First-principles data

GaMo (space group Pnma); PBEsol; electronic density of states near the Fermi level (within about 0.2 eV): 1.001 states/eV per atom; relative energy vs. the I41/amd polymorph: -12.05 meV per atom
VTaTi$_{2}$N$_{2}$ (space group P4mm), -1.5% (100) biaxial strain, out-of-plane dimension fixed; r2SCAN; R(589 nm): 54.60 %; index of refraction at 589 nm: 2.843; extinction coefficient k at 589 nm: 3.206; index of refraction at 193 nm: 1.790; extinction coefficient k at 193 nm: 2.368
Sn$_{2}$InAg$_{4}$Sb (space group Pmm2); r2SCAN (remark: doubtful: it relaxed to a cell whose proportions differ from the given one's by over 8%); E$_{f}$: 0.11 eV atom⁻¹
Fe$_{6}$SiGe (space group P4/mmm), ferromagnetic (100) sheets with alternating magnetization; PBEsol+SOC; magnetic moment per atom: 0.12 μB per atom
HfLaSbO$_{6}$ (space group P312); PBEsol; single-crystal elastic constant C33: 149.7 GPa; single-crystal elastic constant C44: 57.88 GPa; 50th-percentile optical transition energy: 8.450 eV; ν (Hill average): 0.323; speed of sound (longitudinal, polycrystalline): 5.525 km/s; transverse elastic wave velocity in the polycrystal: 2.826 km/s
Ni$_{5}$Li (space group P$\bar{6}$2m); PBEsol; electronic density of states near the Fermi level (within about 0.2 eV): 1.449 states/eV per atom; spin polarisation in the vicinity of the Fermi level: -72.66 %; largest on-site spin moment: 0.564 μ_B; magnetocrystalline anisotropy K per atom (K > 0 for an easy axis): 0.071 meV per atom; magnetocrystalline anisotropy energy density (positive for an easy axis): 1.089 MJ/m³; m$_{L}$ (most magnetic element): 0.043 μ_B
Au$_{4}$W (space group I4/m); r2SCAN; mean atomic volume: 17.0 Å³/atom
GaTi$_{4}$C$_{2}$S (space group P$\bar{6}$m2); SG4; mean atomic volume: 12.7 Å³/atom